Q: What does DFT-r2SCAN give for Mn5Ge3(10-12) (P63/mcm)?
A: The O adsorption energy (r2SCAN) is -0.59 eV, the N adsorption energy (r2SCAN) is -0.08 eV and the r2SCAN-calculated ΔΔE_ads(N − O) is 0.509 eV.

Task: estimate the DFT-r2SCAN result for calcium boride(111) (Pm-3m).
Answer: O adsorption energy (r2SCAN) -1.665 eV

Q: What does DFT-r2SCAN give for the (10-14) surface of NaScTe2 (R-3m)?
A: The O adsorption energy (r2SCAN) is 0.618 eV, the energy of adsorption of OOH (r²SCAN meta-GGA) is 3.48 eV and the r2SCAN adsorption energy of O relative to that of OOH is -2.87 eV.

Q: What does DFT-r2SCAN give for Sn2Ni4Ca (I4/mcm)?
A: The O adsorption energy (r2SCAN) is -0.45 eV, the C adsorption energy (r2SCAN) is 2.47 eV and the r2SCAN-calculated ΔΔE_ads(C − O) is 2.91 eV.

Task: estimate the DFT-r2SCAN result for IrInO4(110) (P2/c) (slab: large).
Answer: O adsorption energy (r2SCAN) 2.383 eV, energy of adsorption of OOH (r²SCAN meta-GGA) 3.50 eV and r2SCAN adsorption energy of O relative to that of OOH -1.11 eV

Q: What does DFT-r2SCAN give for the (11-20) surface of Mn3FeSi4 (R3) (slab: large)?
A: The O adsorption energy (r2SCAN) is -0.911 eV.

Q: What does DFT-r2SCAN give for NiMo2P(110) (C2/m)?
A: The O adsorption energy (r2SCAN) is -1.10 eV, the N adsorption energy (r2SCAN) is -1.10 eV and the r2SCAN-calculated ΔΔE_ads(N − O) is 0.002 eV.

Task: estimate the DFT-r2SCAN result for GaTa(101) (P4/mmm) (slab: large).
Answer: O adsorption energy (r2SCAN) -1.57 eV

Task: estimate the DFT-r2SCAN result for the (110) surface of Fe5Al3 (Im-3m).
Answer: O adsorption energy (r2SCAN) -1.275 eV

Task: estimate the DFT-r2SCAN result for the (001) surface of Sc4Co3Pt (Pmmm).
Answer: O adsorption energy (r2SCAN) -2.539 eV

Task: estimate the DFT-r2SCAN result for MoZrN(001) (P4/nmm).
Answer: O adsorption energy (r2SCAN) 0.38 eV, N adsorption energy (r2SCAN) 1.25 eV and r2SCAN-calculated ΔΔE_ads(N − O) 0.863 eV

Task: estimate the DFT-r2SCAN result for the (001) surface of InMo6Se4S4 (P1).
Answer: O adsorption energy (r2SCAN) 0.46 eV, C adsorption energy (r2SCAN) 3.43 eV and r2SCAN-calculated ΔΔE_ads(C − O) 2.969 eV

Task: estimate the DFT-r2SCAN result for wurtzite-stannite MnCu2GeSe4(010).
Answer: O adsorption energy (r2SCAN) 1.929 eV, energy of adsorption of OOH (r²SCAN meta-GGA) 4.23 eV and r2SCAN adsorption energy of O relative to that of OOH -2.30 eV

Q: What does DFT-r2SCAN give for the (111) surface of Pt (Fm-3m) (slab: large)?
A: The O adsorption energy (r2SCAN) is 1.23 eV.

Task: estimate the DFT-r2SCAN result for AlCo4Mn3(114) (I4/mmm).
Answer: O adsorption energy (r2SCAN) -1.10 eV, C adsorption energy (r2SCAN) 1.19 eV and r2SCAN-calculated ΔΔE_ads(C − O) 2.29 eV

Q: What does DFT-r2SCAN give for Co3Fe2Si(010) (Cmmm)?
A: The O adsorption energy (r2SCAN) is -0.839 eV.

Task: estimate the DFT-r2SCAN result for Ti2SiAs3(001) (P-4m2).
Answer: O adsorption energy (r2SCAN) 0.263 eV

Task: estimate the DFT-r2SCAN result for Co5Mn(0001) (P-62m).
Answer: O adsorption energy (r2SCAN) -0.53 eV

Q: What does DFT-r2SCAN give for the (0001) surface of TiTaN (P3m1) (slab: large)?
A: The O adsorption energy (r2SCAN) is -3.492 eV.

Q: What does DFT-r2SCAN give for PtScSi2 (Pnma)?
A: The O adsorption energy (r2SCAN) is -2.085 eV.

Task: estimate the DFT-r2SCAN result for BiInPt2(10-10) (P-6m2).
Answer: O adsorption energy (r2SCAN) 1.817 eV, energy of adsorption of OOH (r²SCAN meta-GGA) 3.65 eV and r2SCAN adsorption energy of O relative to that of OOH -1.83 eV

Q: What does DFT-r2SCAN give for Ni4VNb4P4 (I4/m)?
A: The O adsorption energy (r2SCAN) is -2.46 eV, the C adsorption energy (r2SCAN) is 1.56 eV and the r2SCAN-calculated ΔΔE_ads(C − O) is 4.03 eV.

Task: estimate the DFT-r2SCAN result for Th2BiN2(001) (I4/mmm).
Answer: O adsorption energy (r2SCAN) -1.108 eV

Q: What does DFT-r2SCAN give for CoFe4SiB2(110) (I4/mcm) (slab: large)?
A: The O adsorption energy (r2SCAN) is -1.415 eV.

Task: estimate the DFT-r2SCAN result for CuLaSb2(101) (P4/nmm) (slab: large).
Answer: O adsorption energy (r2SCAN) -1.648 eV, energy of adsorption of OOH (r²SCAN meta-GGA) 1.55 eV and r2SCAN adsorption energy of O relative to that of OOH -3.20 eV

Q: What does DFT-r2SCAN give for Ni2SrGe2(103) (I4/mmm)?
A: The O adsorption energy (r2SCAN) is -0.86 eV, the N adsorption energy (r2SCAN) is 0.45 eV and the r2SCAN-calculated ΔΔE_ads(N − O) is 1.313 eV.

Task: estimate the DFT-r2SCAN result for the (001) surface of CaPd2Au4 (I4/mmm) (slab: large).
Answer: O adsorption energy (r2SCAN) 1.32 eV

Task: estimate the DFT-r2SCAN result for Mo4Nb3Ti2(11-20) (P-3m1).
Answer: O adsorption energy (r2SCAN) -2.679 eV

Q: What does DFT-r2SCAN give for Zr3Y2Ge4(100) (P21/c)?
A: The O adsorption energy (r2SCAN) is -2.542 eV.

Q: What does DFT-r2SCAN give for Al3Mn4V2(110) (I4/mmm) (slab: large)?
A: The O adsorption energy (r2SCAN) is -2.554 eV.

Task: estimate the DFT-r2SCAN result for the (0001) surface of InTaSe2 (P-6m2).
Answer: O adsorption energy (r2SCAN) 0.342 eV, energy of adsorption of OOH (r²SCAN meta-GGA) 3.48 eV and r2SCAN adsorption energy of O relative to that of OOH -3.14 eV

Task: estimate the DFT-r2SCAN result for hexagonal Mn5Si3(0001) (P63/mcm).
Answer: O adsorption energy (r2SCAN) -0.89 eV, C adsorption energy (r2SCAN) 2.71 eV and r2SCAN-calculated ΔΔE_ads(C − O) 3.60 eV